DFT results

Crystal  System  Functional  Remark  Result
cleavage of RuF₅* into RuF₄* and F* on CsCl-structured RuSi(110) with Ru/Si termination and 14.4 preadsorbed Si per nm²  slab cell with a surface area of 0.97 nm²  harmonic transition-state theory on optB88-vdW//rev-vdW-DF2  the same calculation in rev-vdW-DF2 missed its lab check on clean surfaces' barriers; no saddle was found on the path; may be too fast, as any rise to the separated fragments isn't counted; further bonds break past the saddle  log10 of the reaction probability per collision from the gas (300 °C) 0.0
reaction Al(CH3)2Cl* → Al(CH3)Cl* + CH3* on Al-terminated θ-CuAl2(001) precovered with 3.8 (Cp) per nm²  slab cell with a surface area of 1.83 nm²  harmonic transition-state theory on optB88-vdW//rev-vdW-DF2  the same calculation in rev-vdW-DF2 missed its lab check on clean surfaces' barriers; the barrier may be far too high, as the path may not begin at the reactant's lowest pose; the layer rearranges into a higher form than its reference, and a lower one may exist; the search may have missed a lower arrangement of the layer; may be too fast, as any rise to the separated fragments isn't counted  log10 of the reaction probability per collision from the gas (300 °C, if the layer doesn't block it) -11.9
the reaction Rh(EtCp)(cod)* → Rh(cyclo[CH2CH2CHCHCH2CHCHCH])(EtCp)* + H* on Rh(111) precovered with 5.7 CO per nm²  1.57 nm² cell, cod: 1,5-cyclooctadiene  harmonic transition-state theory on r2SCAN+rVV10//rev-vdW-DF2  the same calculation in rev-vdW-DF2 missed its lab check on clean surfaces' barriers; the barrier may be too high, as the path starts above the reactants' lowest state; any barrier to entering the layer is left out; the slab's lower magnetic state isn't used; may be too fast, as any rise to the separated fragments isn't counted  log10 of the reaction probability per collision from the gas (300 °C, if the layer doesn't block it) 0.0
reaction MoH2Cp2* → MoH2(cyclo[CCHCHCHCH])(Cp)* + H* on Si-terminated tetragonal MoSi2(112) precovered with 3.6 N(CH3)2 per nm²  slab cell with a surface area of 1.65 nm²  harmonic transition-state theory on RPBE//rev-vdW-DF2  may be too fast, as any rise to the separated fragments isn't counted  log10 of the reaction probability per collision from the gas (300 °C, if the layer doesn't block it) -41.4
surface reaction (CH₃)₂NNH₂_ads → CH₃N(CH₂)NH₂_ads + H_ads on Ru(0001) with 2.9 × 10¹⁴ cm⁻² of preadsorbed PF₃  slab cell with a surface area of 1.02 nm²  harmonic transition-state theory on optB88-vdW//rev-vdW-DF2  the same calculation in rev-vdW-DF2 missed its lab check on clean surfaces' barriers; any barrier to entering the layer is left out; may be too fast, as any rise to the separated fragments isn't counted  log10 of the reaction probability per collision from the gas (300 °C, if the layer doesn't block it) 0.0
the reaction IrH(CO)4* → Ir(CO)4* + H* on Ir(111) precovered with 5.8 CO per nm²  1.03 nm² cell  harmonic transition-state theory on optB88-vdW//rev-vdW-DF2  the same calculation in rev-vdW-DF2 missed its lab check on clean surfaces' barriers; the layer rearranges into a higher form than its reference, and a lower one may exist; only an estimate, as no saddle converged; may be too fast, as any rise to the separated fragments isn't counted  log10 of the reaction probability per collision from the gas (300 °C, if the layer doesn't block it) 0.0
AlI₃* → AlI₂* + I* on the Al-terminated Al₃Ti(110) surface with 3.6 N(CH₃)₂/nm² preadsorbed  slab cell with a surface area of 1.4 nm²  harmonic transition-state theory on rev-vdW-DF2  this method missed its lab check on clean surfaces' barriers; the barrier may be too high, as the path starts above the reactants' lowest state; the saddle has no imaginary mode on a rigid slab; the layer rearranges into a higher form than its reference, and a lower one may exist; may be too fast, as any rise to the separated fragments isn't counted  log10 of the reaction probability per collision from the gas (300 °C, if the layer doesn't block it) -2.4
dissociation of adsorbed Si₃H₈ into adsorbed SiH₃SiHSiH₃ and H on F-covered, Si-terminated tetragonal WSi₂(112) (14.5 F nm⁻²)  slab cell with a surface area of 1.24 nm²  harmonic transition-state theory on RPBE//rev-vdW-DF2  the layer has a lower arrangement that the search missed; the surface itself rearranges; counts from the reactant's rearranged layer; the top may be too high, as its layer is in a higher form than the reactant's; may include a further rebuilding of the surface  log10 of the reaction probability per collision from the gas (300 °C, if the layer doesn't block it) -20.5